{"formula": "rhombohedral Zr₂OSe₃", "sg": "R-3m, no. 166", "xc": "HSE06", "theoretical E_g^dir [eV]": 1.62}
{"formula": "cubic Al₅Hf₃O₉N₃", "sg": "I2₁3, no. 199", "xc": "HSE06", "theoretical E_g^dir [eV]": 2.74, "ρ [g/cm^3]": 6.97, "E_hull (compound itself excluded from the hull) [meV/atom]": 183}
{"formula": "monoclinic LiPO₃", "sg": "C2/c, no. 15", "xc": "HSE06", "theoretical E_g^dir [eV]": 8.19}
{"formula": "tetragonal TlInTe₂", "sg": "I-4m2, no. 119", "xc": "HSE06", "theoretical E_g^dir [eV]": 1.36}
{"formula": "triclinic C₂₈P₁₀OCl₆", "sg": "P1, no. 1", "case": "NSP calculation", "xc": "r2SCAN+rVV10", "theoretical E_g^dir [eV]": 0.17}
{"formula": "monoclinic Ba₄Lu₂Hf₄O₁₅", "sg": "P2₁, no. 4", "xc": "HSE06", "theoretical E_g^dir [eV]": 5.06, "ρ [g/cm^3]": 8.61, "E_hull (compound itself excluded from the hull) [meV/atom]": 51}
{"formula": "tetragonal Sb₂O₂S", "sg": "I4/mmm, no. 139", "xc": "HSE06", "theoretical E_g^dir [eV]": 1.83}
{"formula": "trigonal BeB₂N₂", "sg": "P3m1, no. 156", "xc": "HSE06", "theoretical E_g^dir [eV]": 4.51, "ρ [g/cm^3]": 3.05}
{"formula": "rhombohedral K₃PrS₃", "sg": "R3c, no. 161", "xc": "HSE06", "remark": "4f levels left out", "theoretical E_g^dir [eV]": 3.27}
{"formula": "orthorhombic RbMnI₃", "sg": "Imma, no. 74", "xc": "HSE06", "theoretical E_g^dir [eV]": 2.99}
{"formula": "trigonal Na₃SbO₃", "sg": "P-3, no. 147", "xc": "PBE", "theoretical E_g^dir [eV]": 2.75}
{"formula": "trigonal Sc₃SBr₇", "sg": "P3m1, no. 156", "xc": "HSE06", "theoretical E_g^dir [eV]": 3.65}